Q: What does r2SCAN give for Cu3PdRh (No. 8)?
A: The reflectance (450 nm) is 62 %, the reflectance (550 nm) is 67 %, the reflectance (633 nm) is 69 % and the reflectance (650 nm) is 70 %.

Task: estimate the r2SCAN result for AuY6Se5 (No. 12).
Answer: reflectance (450 nm) 25 %, reflectance (550 nm) 40 %, reflectance (633 nm) 49 % and reflectance (650 nm) 50 %

Q: What does r2SCAN give for IrCo2Nb2 (No. 127)?
A: The reflectance (450 nm) is 57 %, the reflectance (550 nm) is 55 %, the reflectance (633 nm) is 56 % and the reflectance (650 nm) is 57 %.

Q: What does r2SCAN give for HfZrSb (Pnma)?
A: The reflectance (450 nm) is 46 %, the reflectance (550 nm) is 47 %, the reflectance (633 nm) is 49 % and the reflectance (650 nm) is 49 %.

Q: What does r2SCAN give for NiMg11Sr (No. 12)?
A: The reflectance (450 nm) is 77 %, the reflectance (550 nm) is 78 %, the reflectance (633 nm) is 77 % and the reflectance (650 nm) is 77 %.

Q: What does r2SCAN+rVV10 give for PdAlTe2 (R3m)?
A: The reflectance (450 nm) is 31 %, the reflectance (550 nm) is 22 %, the reflectance (633 nm) is 24 % and the reflectance (650 nm) is 25 %.

Task: estimate the r2SCAN+rVV10 result for Cu2LaSb2O4S2 (No. 139).
Answer: reflectance (450 nm) 24 %, reflectance (550 nm) 26 %, reflectance (633 nm) 24 % and reflectance (650 nm) 24 %

Q: What does r2SCAN give for Ni2Sr2As2N (No. 12)?
A: The reflectance (450 nm) is 33 %, the reflectance (550 nm) is 35 %, the reflectance (633 nm) is 46 % and the reflectance (650 nm) is 48 %.

Task: estimate the r2SCAN result for Zn3PtCa4 (No. 25).
Answer: reflectance (450 nm) 55 %, reflectance (550 nm) 60 %, reflectance (633 nm) 66 % and reflectance (650 nm) 68 %

Task: estimate the r2SCAN result for Ga2Pd8Sc (No. 12).
Answer: reflectance (450 nm) 54 %, reflectance (550 nm) 55 %, reflectance (633 nm) 58 % and reflectance (650 nm) 59 %

Task: estimate the r2SCAN result for ZrPt2Ag (I4/mmm).
Answer: reflectance (450 nm) 56 %, reflectance (550 nm) 54 %, reflectance (633 nm) 53 % and reflectance (650 nm) 53 %

Q: What does r2SCAN give for ordered Mg0.5Zn0.5Al (No. 139)?
A: The reflectance (450 nm) is 88 %, the reflectance (550 nm) is 85 %, the reflectance (633 nm) is 81 % and the reflectance (650 nm) is 79 %.

Q: What does r2SCAN give for AuCuRhMg3Y3 (No. 174)?
A: The reflectance (450 nm) is 54 %, the reflectance (550 nm) is 58 %, the reflectance (633 nm) is 63 % and the reflectance (650 nm) is 62 %.

Q: What does r2SCAN give for SnCuPd2 (No. 51)?
A: The reflectance (450 nm) is 54 %, the reflectance (550 nm) is 62 %, the reflectance (633 nm) is 65 % and the reflectance (650 nm) is 64 %.

Task: estimate the r2SCAN result for Ca2PdZn2P3 (P63/mmc).
Answer: reflectance (450 nm) 35 %, reflectance (550 nm) 30 %, reflectance (633 nm) 33 % and reflectance (650 nm) 32 %

Task: estimate the r2SCAN result for Sr3Au4In (Immm).
Answer: reflectance (450 nm) 47 %, reflectance (550 nm) 45 %, reflectance (633 nm) 52 % and reflectance (650 nm) 55 %

Task: estimate the r2SCAN result for Mo6W5Ta (No. 71).
Answer: reflectance (450 nm) 55 %, reflectance (550 nm) 53 %, reflectance (633 nm) 57 % and reflectance (650 nm) 59 %

Task: estimate the r2SCAN result for AlAu6Ge2 (No. 12).
Answer: reflectance (450 nm) 66 %, reflectance (550 nm) 69 %, reflectance (633 nm) 70 % and reflectance (650 nm) 70 %

Q: What does r2SCAN give for GaZnTi2 (No. 225)?
A: The reflectance (450 nm) is 45 %, the reflectance (550 nm) is 51 %, the reflectance (633 nm) is 57 % and the reflectance (650 nm) is 58 %.

Q: What does r2SCAN give for Cu2Ta4N (No. 227)?
A: The reflectance (450 nm) is 47 %, the reflectance (550 nm) is 51 %, the reflectance (633 nm) is 59 % and the reflectance (650 nm) is 59 %.

Q: What does r2SCAN give for NiZr4P (No. 124)?
A: The reflectance (450 nm) is 51 %, the reflectance (550 nm) is 57 %, the reflectance (633 nm) is 57 % and the reflectance (650 nm) is 57 %.

Task: estimate the r2SCAN result for La6CoRh2Ir (R3).
Answer: reflectance (450 nm) 50 %, reflectance (550 nm) 50 %, reflectance (633 nm) 51 % and reflectance (650 nm) 52 %

Task: estimate the r2SCAN result for Ga3Ru4Sc2 (No. 12).
Answer: reflectance (450 nm) 48 %, reflectance (550 nm) 49 %, reflectance (633 nm) 51 % and reflectance (650 nm) 52 %

Task: estimate the r2SCAN result for La2InGa4Al3 (P-4m2).
Answer: reflectance (450 nm) 63 %, reflectance (550 nm) 62 %, reflectance (633 nm) 62 % and reflectance (650 nm) 62 %

Q: What does r2SCAN give for Ir4NiW3 (No. 139)?
A: The reflectance (450 nm) is 60 %, the reflectance (550 nm) is 62 %, the reflectance (633 nm) is 62 % and the reflectance (650 nm) is 61 %.

Q: What does r2SCAN give for Mg2Ir (I4/mmm)?
A: The reflectance (450 nm) is 44 %, the reflectance (550 nm) is 48 %, the reflectance (633 nm) is 58 % and the reflectance (650 nm) is 61 %.

Q: What does r2SCAN give for ScGa2 (Imma)?
A: The reflectance (450 nm) is 55 %, the reflectance (550 nm) is 53 %, the reflectance (633 nm) is 49 % and the reflectance (650 nm) is 49 %.

Task: estimate the r2SCAN result for Fe5MoTi2B2 (No. 127).
Answer: reflectance (450 nm) 62 %, reflectance (550 nm) 63 %, reflectance (633 nm) 62 % and reflectance (650 nm) 61 %

Q: What does r2SCAN give for AuYSi (No. 47)?
A: The reflectance (450 nm) is 41 %, the reflectance (550 nm) is 42 %, the reflectance (633 nm) is 44 % and the reflectance (650 nm) is 45 %.

Q: What does r2SCAN give for NiNdSb2 (No. 129)?
A: The reflectance (450 nm) is 50 %, the reflectance (550 nm) is 42 %, the reflectance (633 nm) is 48 % and the reflectance (650 nm) is 49 %.

Task: estimate the r2SCAN result for AlCuNi6 (No. 123).
Answer: reflectance (450 nm) 62 %, reflectance (550 nm) 64 %, reflectance (633 nm) 65 % and reflectance (650 nm) 66 %

Q: What does r2SCAN give for Sr2Ag4Zn3Sn (P-4m2)?
A: The reflectance (450 nm) is 74 %, the reflectance (550 nm) is 79 %, the reflectance (633 nm) is 79 % and the reflectance (650 nm) is 79 %.